Computed values

crystal	symmetry	system	functional	density of states within about 0.4 eV of the Fermi level [states/eV per atom]
Sc3Rh2PdGa3	P31m	neutral Sc_{Rh}, calculated in a cell of 27 atoms	PBEsol	0.645